Calculated properties

## triclinic ordered GeSe0.875S0.125 [P-1, no. 2]
r2SCAN+rVV10 results
net magnetic moment: 0.00 μB/atom

## orthorhombic Tm5Rh2In4 [Pbam, no. 55]
r2SCAN meta-GGA results
density: 9.95 g/cm³
energy above competing phases: -6 meV/atom
states at Fermi level: 0.47 per eV per atom